First-principles data

r²SCAN+rVV10 predicts that the platinum(111)/palladium silicide (0001) interface, coincidence cell 2 has a work of interfacial separation of 3.59 J/m^2, a smallest cross-interface atomic separation of 2.34 Å and an interfacial contact potential of 1.31 eV. r²SCAN+rVV10 predicts that the Na4OI2(001)/gold(I) bromide (001) interface has a work of interfacial separation of 0.158 J/m^2, a smallest cross-interface atomic separation of 3.51 Å and an interfacial dipole shift of -0.0587 eV. r²SCAN+rVV10 gives the magnesium(10-10)/Ba4As2O(001) interface (remark: this method failed a lab check: work of separation) a work of interfacial separation of 0.972 J/m^2. r²SCAN+rVV10 predicts that the Ca4Sb2O(001)/calcium chloride (010) interface has a work of interfacial separation of 0.357 J/m^2, a smallest cross-interface atomic separation of 2.68 Å and an interfacial dipole shift of -0.939 eV. r²SCAN+rVV10 predicts that the YCuS2(100)/hexagonal cadmium sulfide (11-20) interface has a work of interfacial separation of 0.564 J/m^2, a smallest cross-interface atomic separation of 2.39 Å and an interfacial dipole shift of 0.0598 eV. r²SCAN+rVV10 gives the yttrium oxyfluoride (01-12)/Ca3SiO(110) interface, coincidence cell 2 a work of interfacial separation of 0.823 J/m^2, a smallest cross-interface atomic separation of 2.19 Å and an interfacial dipole shift of -0.203 eV. r²SCAN+rVV10 predicts that the platinum(100)/scandium digermanide (010) interface has a work of interfacial separation of 4.56 J/m^2, a smallest cross-interface atomic separation of 2.49 Å and an interfacial contact potential of 0.733 eV. r²SCAN+rVV10 predicts that the HoMg(100)/titanium nitride (100) interface has a work of interfacial separation of 1.93 J/m^2, a smallest cross-interface atomic separation of 2.31 Å and an interfacial contact potential of 0.224 eV. r²SCAN+rVV10 gives the tantalum phosphide (101)/copper(111) interface, coincidence cell 4 a work of interfacial separation of 3.06 J/m^2, a smallest cross-interface atomic separation of 2.17 Å and an interfacial contact potential of -0.278 eV. r²SCAN+rVV10 predicts that the silicon(110)/TlErS2(0001) interface has a work of interfacial separation of 0.493 J/m^2, a smallest cross-interface atomic separation of 2.59 Å and an interfacial dipole shift of 1.17 eV. r²SCAN+rVV10 gives I4/mcm Ta2Ni(110) on Pnnm FeAs2(101) (remark: this method failed a lab check: work of separation) a work of interfacial separation of 4.34 J/m^2. r²SCAN+rVV10 predicts that the KLaO2(0001)/Ca2Pt3O8(0001) interface has a work of interfacial separation of 1.04 J/m^2, a smallest cross-interface atomic separation of 2.36 Å and an interfacial dipole shift of -3.17 eV. r²SCAN+rVV10 gives the lithium(100)/NbIr3(100) interface a work of interfacial separation of 3.44 J/m^2, a smallest cross-interface atomic separation of 2.50 Å and an interfacial contact potential of -1.96 eV. r²SCAN+rVV10 predicts that the CoPt(001)/BaHfN2(001) interface (remark: this method failed a lab check: work of separation) has a work of interfacial separation of 1.11 J/m^2. r²SCAN+rVV10 gives the titanium nitride (100)/cadmium diphosphide (100) interface (remark: this method failed a lab check: work of separation) a work of interfacial separation of 0.700 J/m^2. r²SCAN+rVV10 predicts that Ir(111) on HfO2(110) (polar orthorhombic hafnia structure) (remark: this method failed a lab check: a work of adhesion's change between two substrates) has a work of separation (WoS) of 1.90 J/m^2, an effective work of adhesion min(W_sep, 2γ_metal) of 1.90 J/m^2 and an equilibrium contact angle of 110 degrees.